Simulation summary

| crystal | space group | theory | bulk modulus [GPa] |
|---|---|---|---|
| copper titanate (CuTiO₃) | P1̄ | r2SCAN+U | 144 |
| ThTe₂S | Cmcm | r2SCAN+rVV10 | 46 |
| Bi₂Co₃O₉ | I23 | r2SCAN meta-GGA | 103 |
| rubidium bismuth molybdate (RbBiMo₂O₈) | P3̄m1 | r2SCAN meta-GGA | 26 |